Simulation summary

* SrPdSn3 [I4mm, No. 107]: r2SCAN meta-GGA ρλ product along [001] 25.84 10⁻¹⁶ Ω m²
* MgYNi2Si2 [P-3m1]: r2SCAN meta-GGA ρλ product along [001] 18.44 10⁻¹⁶ Ω m²
* ScIr2Al3 [P6/mmm, No. 191], keeping the YIr2Al3 lattice: r2SCAN meta-GGA ρλ product along [001] 8.608 10⁻¹⁶ Ω m²
* LaCuZnGa2 [I-4m2, No. 119]: r2SCAN meta-GGA ρλ product along [001] 11.44 10⁻¹⁶ Ω m²
* YTiHfIr2 [I-4m2]: r2SCAN meta-GGA ρλ product along [001] 16.74 10⁻¹⁶ Ω m²
* TiNbC [R-3m, No. 166]: DFT (PBEsol) ρλ product along [001] 19.00 10⁻¹⁶ Ω m²
* Pd3S2 [R32, No. 155]: r2SCAN meta-GGA ρλ product along [001] 21.27 10⁻¹⁶ Ω m²
* Ni2Sn3 [P-3m1, No. 164], keeping the Ni2In3 lattice: DFT (PBEsol) ρλ product along [001] 9.295 10⁻¹⁶ Ω m²
* Au5Ag [P-6m2, No. 187]: r2SCAN meta-GGA ρλ product along [001] 12.08 10⁻¹⁶ Ω m²
* Ag2LaPtGa [I4mm]: r2SCAN meta-GGA ρλ product along [001] 22.01 10⁻¹⁶ Ω m²
* Y3HfCu2 [P4/mmm]: r2SCAN meta-GGA ρλ product along [001] 33.19 10⁻¹⁶ Ω m²
* Co2HfSi2 [I4/mmm, No. 139]: DFT (PBEsol) ρλ product along [001] 8.105 10⁻¹⁶ Ω m²